DFT results

compound	space group	system	theory	remark	result	experimental value
MgZn$_{3}$O$_{4}$	Pmm2	uniaxial strain ∥ [100]: +0.8%	PBE+U	-	energy difference ΔE with respect to the unstrained lattice 0.265 meV atom⁻¹; uniaxial tensile stress (negative in compression) 1.047 GPa	-
GeBi$_{2}$S$_{2}$Te$_{2}$	-	nanosheet, in-plane uniaxial ε = +3.2%, ⊥ shortest lattice translation, other dimensions kept constant	PET-OMat-S (machine-learned potential)	-	lowest Γ-point phonon frequency excluding acoustic modes (imaginary reported as negative) 24.25 cm^-1	-
MnPtAs	F-43m	-	DFT (PBE)	-	net magnetization 1.3 Bohr magnetons per atom	-
MnSb	P63/mmc	-	DFT (PBEsol)	-	DOS within ~0.2 eV of E$_{F}$ 0.755 states/eV per atom; spin polarisation in the vicinity of the Fermi level -25.75 %; max. atomic spin moment m$_{s}$ 2.876 μB	ordered moment 3.3 μB (powder, for Mn, 293 K, form factor extrapolated to H = 0, neutron diffraction)
Ge$_{7}$C	P3m1	ε$_{biax}$ = +0.8% in the (0001) plane	PET-MAD-S 1.6 (machine-learned potential)	-	volume per atom 20 Å³/atom	-
BaZrNi10	P6/mmm	-1% biaxial strain in the (0001) plane	DFT (PBE)	-	out-of-plane strain normal to (0001) 0.722 %	-
Ta$_{6}$GeSi	Pm$\bar{3}$	+1% biaxial strain parallel to (110), zero out-of-plane strain	r2SCAN meta-GGA	-	DOS within ~0.2 eV of E$_{F}$ 0.982 states/eV per atom	-
Ta2Si3C5	P3m1	-	DFT-LDA	doubtful: it includes the strain energy of another functional's geometry	formation enthalpy 0.0 eV/atom	-